First-principles data

Q: What does DFT-r2SCAN give for a fluorine-on-oxygen substitution (F_O) in PbZrO3 (space group Pbam) (on the 4g site with 2 Zr + 1 Pb neighbours at a mean 2.21 Å)?
A: The r_min(F–Zr), charge state q = +1 is 2.21 Å, the Δr(F) from the lattice site, q = +1 is 0.20 Å, the r_min(F–Zr), charge state q = -1 is 2.22 Å and the Δr(F) from the lattice site, q = -1 is 1.26 Å.